DFT results

## Mg2Cu5 (I4/mmm), +3% biaxial strain in the (001) plane
optB88-vdW results
electronic density of states near the Fermi level (within about 0.2 eV): 0.329 states/eV per atom